Calculations on La₃ScIn₄ (I4mm) with SevenNet-0 (machine-learned potential) yield an E_form of -0.49 eV per atom.

With PBE+D3(BJ), we obtain for Sn₂S₂SeTe (P3m1) an E_form of -0.34 eV per atom.

With LDA, we obtain for KInF₄ (potassium tetrafluoroindate) (I4̄m2) an E_form of -2.63 eV per atom.

Calculations on LaCrTeO₆ (P3̄1c) with PBEsol yield an E_form of -2.17 eV per atom.

With PBE, we obtain for Sc₂Sb₂SeTe₅ (Pm) an E_form of -0.73 eV per atom.

With PBE, we obtain for a sheet of HfZrSiGeTe8 an E_form of -0.47 eV per atom.

With PBE, we obtain for CoPdSn₄ (P4/mmm) (remark: doubtful: it includes the strain energy of another functional's geometry) an E_form of -0.19 eV per atom.

Calculations on LaY₃O₆ (R32) (ordering with R3 symmetry, 38% of pairs unlike) with PBE (remark: doubtful: it includes the strain energy of another functional's geometry) yield an E_form of -3.51 eV per atom.